DFT results

[r2SCAN+rVV10] BPSG oxide with atomic ratios B/Si = 3/14 and P/Si = 2/14 (simulation cell Si28B6P4O75), reaction P-O + HBr → P-Br + H-O of one molecule with one P-O bond, transition-state structure at a typical bond of length 1.56 Å, where the P under attack has 4 O neighbors and the departing O has 1 P and 1 Si, at 143° to the bond (remark: the glass is a bond-switching model): distance of the departing oxygen atom from the attacked phosphorus atom = 1.97 Å, P···Br separation of the attacked centre and the guest molecule's Br = 2.56 Å, separation between the incoming molecule's Br and the transferred H = 2.04 Å, interatomic distance between the departing O and the migrating H = 1.01 Å